[r²SCAN] delta-AuSn [P63/mmc], (10-10) surface: surface energy = 0.63 J/m2
[Boltzmann equation in PET-OMat, on a structure that the potential relaxed and DFT didn't] orthorhombic CrVO4 [Cmcm], temperature: 300, grain: 50: mean width of the phonons, as a share of their frequency, at 300 K by the Boltzmann equation in a learned potential = 0.71 %, share of the lattice thermal conductivity that is tunnelling between modes at 300 K by the Boltzmann equation in a learned potential = 0.99 %, share of the heat-carrying phonons' scattering that is by four-phonon collisions at 300 K by the Boltzmann equation in a learned potential = 4.1 %, free path beyond which half of the heat is carried at 300 K by the Boltzmann equation in a learned potential = 57.4 nm
[Boltzmann equation in r2SCAN] gahnite (ZnAl2O4): share of the lattice thermal conductivity that is tunnelling between modes at 300 K by the Boltzmann equation in r2SCAN = 3.34 %, ratio of the best direction's lattice thermal conductivity to the worst's at 300 K by the Boltzmann equation in r2SCAN = 1.00, lattice thermal conductivity in its worst direction at 300 K by the Boltzmann equation in r2SCAN = 29.18 W/(m K), mean width of the phonons, as a share of their frequency, at 300 K by the Boltzmann equation in r2SCAN = 0.80 %, mean lattice thermal conductivity in r2SCAN at 300 K = 29.2 W/(m K); vs lab value: thermal conductivity = 27.3 W/(m K) (ceramic, 97.0% dense, xenon flash)
[Boltzmann equation in PET-MAD, on a structure that the potential relaxed and DFT didn't] monoclinic Ca3AlN3 [P21/c], temperature: 300, grain: 20: mean lattice thermal conductivity in grains of 20 nm at 300 K by the Boltzmann equation in a learned potential = 2.03 W/(m K)